When tetragonal Sc2YN3 (#139) is calculated with DFT (PBEsol), the unit-cell parameter a is 3.271 Å, the unit-cell edge length c is 13.78 Å, the crystal density is 4.973 g/cm^3, the average nearest-neighbor distance is 2.210 Å, the shortest N nearest-neighbour distance is 2.159 Å and the longest N–neighbour distance in the first coordination sphere is 2.376 Å. When tetragonal BiCa4As (#107) (at 0.5 GPa) is calculated with DFT (PBEsol), the unit-cell parameter a is 4.625 Å, the unit-cell edge length c is 16.25 Å, the crystal density is 4.243 g/cm^3, the average nearest-neighbor distance is 3.061 Å, the shortest Ca nearest-neighbour distance is 3.000 Å and the longest Ca–neighbour distance in the first coordination sphere is 3.848 Å. We ran DFT (PBEsol) on SiO2 (I4/mmm) (at 12 GPa) and found that its unit-cell parameter a is 8.652 Å, its unit-cell edge length c is 5.211 Å, its crystal density is 2.046 g/cm^3, its average nearest-neighbor distance is 1.573 Å, its shortest O nearest-neighbour distance is 1.570 Å and its longest O–neighbour distance in the first coordination sphere is 1.581 Å. Experiment gives SiO2 (hexagonal quartz-like) at ambient pressure a density of 2.65 g/cm³. We ran DFT (PBEsol) on rhombohedral NbTaCN (#160) and found that its unit-cell parameter a is 3.125 Å, its unit-cell edge length c is 15.37 Å, its crystal density is 11.49 g/cm^3, its average nearest-neighbor distance is 2.179 Å, its shortest Ta nearest-neighbour distance is 2.154 Å and its longest Ta–neighbour distance in the first coordination sphere is 2.243 Å.